Simulation summary

r2SCAN+D3(BJ) gives Y₂SeH₄ (space group #166) a static ε_r of 15.9.
TASK gives Al₃As₂Sb (space group #156) a calculated electronic band gap of 1.61 eV.